1. trigonal Ge2SbAlSe5 (P3m1), ultrathin sheet, layer count 1: r2SCAN (remark: doubtful) VBM depth below vacuum 5.80 eV
2. rhombohedral ordered Hf0.2Ti0.8N (R-3m), neutral antisite titanium on the hafnium sublattice (Ti_Hf), 40 atoms per supercell, pure elements as reference: r2SCAN (remark: doubtful) formation enthalpy -0.33 eV
3. Mg2ZnSi3N6 (Cm), (010) surface, 9.2 Å film: PW91 (remark: doubtful: it includes the strain energy of another functional's geometry) specific surface energy 0.97 J/m²
4. body-centered tetragonal In, (001)-oriented surface, 20.2 Å slab: WC (remark: doubtful: it includes the strain energy of another functional's geometry) specific surface energy 0.49 J/m² [observed: In (I4/mmm): mean surface energy = 0.674 J/m² (high temperature, near melting point)]